FeGe2F6 (space group P-1, triclinic)
functional: HSE06
net magnetic moment μ: 0.44 μ_B/atom

Ru7RhNi2 (space group P3m1, trigonal)
functional: WC
electronic DOS in a window of about ±0.2 eV centered on the Fermi energy: 1.002 states/eV per atom